[PBEsol ΔSCF on r2SCAN geometries] α-Al2O3 (R-3c), Bi on Al's site, charge +2, atom: O with 3 Al at 1.87 to 2.05 Å and 1 Bi at 2.01 Å, 2.0 Å from the defect (remark: such values missed their lab check): O 1s core-level shift (CLS) referenced to the ideal bulk crystal = 1.37 eV
[HSE06 ΔSCF] La-doped HfO2/SiO2 bilayer on the Si(001) substrate, O atom (bonded to 1 Si at 1.61 Å and 2 La at 2.37 to 2.44 Å; 0.2 Å into the amorphous HfO2 from the SiO2/HfO2 interface nearest the channel's upper face) in a stack (remark: atoms' shifts narrowly missed their lab check; one small model of the interface; includes this model's interface dipole): ΔEB(O 1s) relative to the average inside the amorphous SiO2 on the upper channel face = -1.68 eV
[r2SCAN ΔSCF on r2SCAN+rVV10 geometries] bare W(110) surface, O atom (bonded to C, and to 2 W of the surface) of intact adsorbed acetic acid, adsorbate coverage of 0.88 per nm² (remark: not checked against measurements; at best metastable, as a reacted form is lower): O 1s binding energy shift relative to O bonded to C in gas-phase AcOH (work function of the adsorbate-free surface added) = -1.71 eV, initial-state contribution to the oxygen 1s chemical shift from oxygen bonded to carbon in AcOH vapour, corrected by adding the adsorbate-free substrate's work function = 2.45 eV, final-state term of ΔBE(O 1s) vs. O bonded to C in gas-phase AcOH, after adding the work function Φ of the adsorbate-free surface = -4.16 eV
[LAK ΔSCF on r2SCAN geometries] amorphous indium gallium zinc oxide with an atomic ratio of In:Ga:Zn = 5:1:3, O atom (neighbours Zn at 1.98 Å (which has 5 O), Zn at 2.06 Å (4 O), In at 2.13 Å (5 O), In at 2.17 Å (6 O)), defect-free, melt-quenched sample 1 (remark: not checked against measurements; a learned potential made the glass): XPS chemical shift ΔEb of the O 1s level relative to its mean in the defect-free film = 0.41 eV
[r2SCAN ΔSCF on r2SCAN+rVV10 geometries] pristine (010) facet of Pnma NiSi (smallest lattice constant b), O atom (bonded to C, and to Si of the surface; O-C 1.26 Å, O-surface Si 1.81 Å) of intact adsorbed Mo(CO)6, adsorbate coverage of 0.89 per nm² (remark: not checked against measurements; the thin slab distorts; the surface is metastable, as it has a lower form; at best metastable, as a reacted form is lower; a bond of the surface opens): O 1s XPS chemical shift (work function of the adsorbate-free surface added) from O bound to C in gas-phase molybdenum hexacarbonyl = -2.58 eV, initial-state part of the O 1s shift (relative to O bonded to C in gaseous hexacarbonylmolybdenum, after adding the adsorbate-free surface's work function) = -0.17 eV, final-state (screening) part of the O 1s shift (relative to O bonded to C in gaseous hexacarbonylmolybdenum, after adding the adsorbate-free surface's work function) = -2.41 eV
[r2SCAN ΔSCF] monoclinic ZrO2 (P21/c), Ga on Zr's site next to a vacancy of O, charge -1, on the O site with 3 Zr at 2.05 to 2.16 Å, atom: O with 1 Ga at 2.08 Å and 3 Zr at 2.20 to 2.27 Å, 2.1 Å from the defect (remark: such values missed their lab check): oxygen 1s core-electron binding energy minus its value at the same site in the defect-free lattice = -0.40 eV, O 1s core-level binding energy shift relative to the average over O sites in the perfect crystal = -0.18 eV, initial-state O 1s binding-energy shift with respect to the corresponding site in the pristine crystal = -0.17 eV, core-hole screening component of the oxygen 1s XPS chemical shift vs. the same crystallographic site in the defect-free crystal = -0.23 eV
[HSE06 ΔSCF on r2SCAN geometries] amorphous In-Ga mixed oxide with a molar In-to-Ga ratio of 1:5, O atom (neighbours Ga at 1.84 Å (which has 4 O), Ga at 1.85 Å (5 O), Ga at 1.95 Å (5 O)), defect-free, melt-quenched sample 2 (remark: not checked against measurements; a learned potential made the glass): XPS chemical shift ΔEb of the O 1s level relative to its mean in the defect-free film = 0.43 eV
[HSE06 ΔSCF on r2SCAN geometries] monoclinic hafnium oxide, tin–fluorine complex (Sn_Hf–F_i), charge -3, atom: O with 3 Hf at 1.99 to 2.89 Å, 1 Sn at 2.32 Å, 1 F at 2.39 Å and 1 O at 2.40 Å, 2.3 Å from the defect (remark: such values missed their lab check): oxygen 1s core-electron binding energy minus its value at the same site in the defect-free lattice = -1.48 eV, O 1s core-level binding energy shift relative to the average over O sites in the perfect crystal = -1.74 eV
[HSE06 ΔSCF on r2SCAN geometries] amorphous indium gallium zinc oxide with an atomic ratio of In:Ga:Zn = 1:2:1, O atom (of a hydroxyl; neighbours Ga at 1.89 Å (which has 4 O), In at 2.31 Å (6 O); H at 1.003 Å; 1.0 Å from the defect) at interstitial H (charge -1; as a hydroxyl; nearest metals Ga at 2.3 Å, In at 2.5 Å, Ga at 2.6 Å, In at 2.8 Å and Ga at 2.9 Å) (remark: a learned potential made the glass; it may ionize in a larger cell; metals trap two of the electrons, and in HSE06 such forms are almost never as stable as charge +1; includes a lasting rearrangement of the glass; without the cell's charged background, about 0.2 eV higher per unit of positive charge): XPS chemical shift ΔEb of the O 1s level relative to its mean in the defect-free film = 1.05 eV
[HSE06 ΔSCF on r2SCAN geometries] hafnon (hafnium silicate), fluorine–hydrogen complex (F_O–H_i), charge 0, atom: O with 1 Si at 1.65 Å and 2 Hf at 2.09 to 2.15 Å, 2.2 Å from the defect (remark: such values missed their lab check): O 1s core-level shift (CLS) referenced to the ideal bulk crystal = -0.51 eV
[LAK ΔSCF on r2SCAN geometries] glassy InGaZnO4, O atom (neighbours Ga at 1.90 Å (which has 4 O), In at 2.11 Å (5 O), In at 2.13 Å (5 O); 2.66 Å from the defect) at an O vacancy holding one H (charge -1; as H on metal; the missing O was bonded to 1 In, 1 Ga and 1 Zn; nearest metals In at 1.8 Å, Zn at 1.9 Å, Ga at 2.1 Å, In at 2.7 Å and In at 3.5 Å) (remark: not checked against measurements; a learned potential made the glass; it may ionize in a larger cell; metals trap two of the electrons, and in HSE06 such forms are almost never as stable as charge +1; without the cell's charged background, about 0.2 eV higher per unit of positive charge): XPS chemical shift ΔEb of the O 1s level relative to its mean in the defect-free film = 0.16 eV
[PBEsol ΔSCF on HSE06 geometries] Si4O5N2 on Si(001), O atom (bonded to 2 Si at 1.61 to 1.62 Å with an angle of 161°; 2.6 Å from the defect's centre; 1.2 Å into the amorphous Si4O5N2 from the interface) at interstitial O (charge 0; 0.9 Å into the Si from the interface) in a stack (remark: atoms' shifts narrowly missed their lab check; one small model of the interface): EB − ⟨EB⟩ for O 1s (average taken inside the amorphous Si4O5N2 without the defect) = -0.43 eV, initial-state O 1s CLS vs. the mean line of the defect-free a-Si4O5N2 interior = -0.09 eV, ΔBE(O 1s), final-state component, w.r.t. avg. BE inside defect-free a-Si4O5N2 = -0.34 eV
[HSE06 ΔSCF on r2SCAN geometries] amorphous indium gallium zinc oxide with an atomic ratio of In:Ga:Zn = 10:1:1, O atom (neighbours In at 2.09 Å (which has 5 O), In at 2.13 Å (4 O), Zn at 2.17 Å (4 O), In at 2.39 Å (5 O); 1.39 Å from the defect) at an O vacancy (charge +2; the missing O was bonded to 4 In; nearest metals In at 2.1 Å, In at 2.4 Å, In at 2.6 Å, In at 2.6 Å and Zn at 3.4 Å) (remark: not checked against measurements; a learned potential made the glass; without the cell's charged background, about 0.2 eV higher per unit of positive charge): XPS chemical shift ΔEb of the O 1s level relative to its mean in the defect-free film = 1.19 eV
[HSE06 ΔSCF] atomistic model 2 of SiO2 on the (001) surface of silicon, O atom (bonded to 2 Si at 1.59 to 1.77 Å with an angle of 157°; 3.6 Å from the defect's centre; 1.9 Å into the amorphous SiO2 from the interface) at an O dangling bond (backed by one Si) (charge -1; 2.6 Å into the amorphous SiO2 from the interface) in a stack (remark: atoms' shifts narrowly missed their lab check; one small model of the interface): EB(O 1s, with defect) − EB(O 1s, same atom without defect) = -2.17 eV
[LAK ΔSCF on r2SCAN geometries] amorphous indium gallium zinc oxide with an atomic ratio of In:Ga:Zn = 2:1:2, O atom (of a hydroxyl; neighbours Ga at 2.00 Å (which has 5 O), In at 2.22 Å (6 O), In at 2.26 Å (5 O); H at 0.983 Å; 0.98 Å from the defect) at interstitial H (charge -1; as a hydroxyl; nearest metals Ga at 2.3 Å, In at 2.4 Å, Zn at 2.7 Å, In at 2.7 Å and Zn at 2.8 Å) (remark: a learned potential made the glass; it may ionize in a larger cell; metals trap two of the electrons, and in HSE06 such forms are almost never as stable as charge +1; without the cell's charged background, about 0.2 eV higher per unit of positive charge): XPS chemical shift ΔEb of the O 1s level relative to its mean in the defect-free film = 1.86 eV
[PBEsol ΔSCF on r2SCAN geometries] zinc oxide, zinc vacancy defect (Vac_Zn), charge -2, atom: O with 3 Zn at 1.88 to 1.89 Å, 2.2 Å from the defect (remark: such values missed their lab check): O 1s core-level shift (CLS) referenced to the ideal bulk crystal = -1.77 eV
[PBEsol ΔSCF on HSE06 geometries] Al2O3/GaN(0001) interface, O atom (bonded to 3 Al at 1.81 to 1.94 Å; 2.1 Å from the defect's centre; 4.7 Å into the amorphous Al2O3 from the interface at the Ga face (0001) of GaN) at an O vacancy (charge 0; 4.8 Å into the amorphous Al2O3 from the interface at the Ga face (0001) of GaN) in a stack (remark: atoms' shifts narrowly missed their lab check; one small model of the interface; the glass has partly ordered): EB(O 1s, with defect) − EB(O 1s, same atom without defect) = 0.85 eV, O 1s initial-state shift referenced to the same atom without the defect = 1.05 eV, final-state contribution to the O 1s core-level shift relative to the same atom without the defect = -0.20 eV
[HSE06 ΔSCF on HSE06+D3(BJ) geometries] amorphous HfO2 film on a monolayer of WSe2, O atom (bonded to 2 Hf at 1.93 to 1.96 Å with an angle of 111°; 1.8 Å into the amorphous HfO2 from the interface) in a stack (remark: atoms' shifts narrowly missed their lab check; one small model of the interface): ΔEB(O 1s) referenced to the average line position inside the a-HfO2 layer = -0.91 eV
[r2SCAN ΔSCF on HSE06 geometries] all-amorphous HfO2-on-In3GaZn2O8 stack, O atom (bonded to 2 Hf at 2.01 to 2.04 Å and 1 Zn at 2.08 Å; 4.9 Å from the defect's centre; 1.4 Å into the amorphous HfO2 from the interface) at an O vacancy (charge 0; 4.4 Å into the amorphous HfO2 from the interface) in a stack (remark: atoms' shifts narrowly missed their lab check; one small model of the interface): EB(O 1s, with defect) − EB(O 1s, same atom without defect) = 0.04 eV
[r2SCAN ΔSCF on r2SCAN+rVV10 geometries] bare Rh(111) surface, O atom (bonded to O, and to 2 Rh of the surface) of intact adsorbed O2, adsorbate coverage of 1.01 per nm² (remark: not checked against measurements): O 1s binding energy shift relative to O bonded to 2 H in gas-phase H2O, with the work function of the adsorbate-free surface added = -3.56 eV, initial-state O 1s binding energy shift (vs. O bound to 2 H in gaseous H2O, work function of the adsorbate-free surface added) = 2.96 eV, final-state (FS) term of the O 1s CLS (ref. O bound to 2 H in H2O gas, adsorbate-free surface WF added) = -6.52 eV
[PBEsol ΔSCF on r2SCAN geometries] metal-insulator-metal stack of monoclinic (010) ZrO2 with (001) TiN electrodes and an additional oxygen dose of 5.5 × 10¹⁴ atoms/cm², O atom (bonded to 3 Zr at 2.08 to 2.24 Å and 1 La at 2.34 Å; bonded to the added La; 4.6 Å into the monoclinic ZrO2(010) from the electrode's outer plane) at La on Zr's site (2.8 Å into the monoclinic ZrO2(010) from the electrode's outer plane) in a stack (remark: atoms' shifts narrowly missed their lab check; one small model of the interface; includes a wider rearrangement of the stack): EB(O 1s, with defect) − EB(O 1s, same atom without defect) = -0.29 eV, O 1s initial-state shift referenced to the same atom without the defect = -0.34 eV, final-state contribution to the O 1s core-level shift relative to the same atom without the defect = 0.05 eV
[r2SCAN ΔSCF on r2SCAN+rVV10 geometries] Si(100)-(2×1), with one Cl on each dimer atom, O atom (in O2S; bonded to S, and to Si of the surface) of reacted SO2 (inserted into a surface Si-Si bond), coverage 0.85 per nm² (remark: not checked against measurements; other products may be lower): ΔBE(O 1s) vs. O bonded to S in SO2(g) = -2.40 eV, initial-state contribution to the oxygen 1s chemical shift from oxygen bonded to sulfur in SO2 vapour = 0.41 eV, final-state effect on the O 1s core-electron binding energy shift from O bonded to S in gaseous SO2 = -2.81 eV
[r2SCAN ΔSCF] amorphous Ga-Zn mixed oxide with a molar Ga-to-Zn ratio of 1:5, hydroxyl's O at interstitial H (charge -1; with two electrons trapped on metals) (remark: a learned potential made the glass; without the cell's charged background, about 0.2 eV higher per unit of positive charge; some sites may ionize in a larger cell; most sites include a lasting rearrangement of the glass; most sites are probably less stable than at charge +1): mean O 1s binding energy of 8 sites minus that of all O atoms in the defect-free film = 1.31 eV, lowest of 8 site-resolved oxygen 1s binding-energy shifts, with the oxygen mean in the defect-free film taken as zero = 0.43 eV, O 1s chemical shift with respect to the average O 1s binding energy in the defect-free film, highest of 8 sites = 1.95 eV
[HSE06 ΔSCF] Al2O3/Al0.25Ga0.75N(0001) interface, O atom (bonded to 3 Al at 1.85 to 1.90 Å; 2.4 Å from the defect's centre; 1.3 Å into the amorphous Al2O3 from the interface at the N face (000-1) of Al0.25Ga0.75N) at an O vacancy (charge +1; spin moment 1 μB; 3.2 Å into the amorphous Al2O3 from the interface at the N face (000-1) of Al0.25Ga0.75N) in a stack (remark: atoms' shifts narrowly missed their lab check; one small model of the interface; the glass has partly ordered; the mean of any spin-split line): EB − ⟨EB⟩ for O 1s (average taken inside the amorphous Al2O3 without the defect) = 0.86 eV